Q: What does r2SCAN+rVV10 give for a free-standing (101) film of 6 cation layers cut from rutile (P42/mnm) TiO2 (2×1 cell, with 1 × (3 O replaced by 2 N) on each face per 50 Å² cell) (remark: not checked against measurements; these methods wrongly put other TiO2 phases below rutile)?
A: The relative energy with respect to bulk rutile (P42/mnm) and isolated NH3 and H2O molecules at 0 K is 663.3 meV per cation.